Computed values

According to r²SCAN, Sr3YPt8 intermetallic (space group R3m) has an Im ε_inter at ħω = 3 eV of 10 and an Im ε_inter at ħω = 5 eV of 5.6.

At the r²SCAN level, strontium tantalum oxide (SrTaO3) (space group Pnma) shows an Im ε_inter at ħω = 3 eV of 0.41 and an Im ε_inter at ħω = 5 eV of 0.41.

At the r²SCAN level, Zr2IrAu (space group Amm2) shows an Im ε_inter at ħω = 3 eV of 16 and an Im ε_inter at ħω = 5 eV of 9.2.

At the r²SCAN level, Sr3Pd2Zn9 intermetallic (space group Immm) shows an Im ε_inter at ħω = 3 eV of 7.4 and an Im ε_inter at ħω = 5 eV of 4.2.

At the r²SCAN level, Ca2Au7Zn intermetallic (space group P-4m2) shows an Im ε_inter at ħω = 0.5 eV of 86, an Im ε_inter at ħω = 0.75 eV of 40, an Im ε_inter at ħω = 1 eV of 29, an Im ε_inter at ħω = 1.25 eV of 20, an Im ε_inter at ħω = 1.5 eV of 15 and an Im ε_inter at ħω = 2 eV of 10.

According to r²SCAN, copper silicide (Cu2Si) (space group P-62m) has an Im ε_inter at ħω = 3 eV of 18 and an Im ε_inter at ħω = 5 eV of 7.5.

According to r²SCAN, Ag6Au2Ga intermetallic (space group C2/m) has an Im ε_inter at ħω = 3 eV of 4.6 and an Im ε_inter at ħω = 5 eV of 3.9.

At the r²SCAN level, La2GaSi2 (space group Immm) shows an Im ε_inter at ħω = 0.5 eV of 27, an Im ε_inter at ħω = 0.75 eV of 31, an Im ε_inter at ħω = 1 eV of 26, an Im ε_inter at ħω = 1.25 eV of 24, an Im ε_inter at ħω = 1.5 eV of 25 and an Im ε_inter at ħω = 2 eV of 24.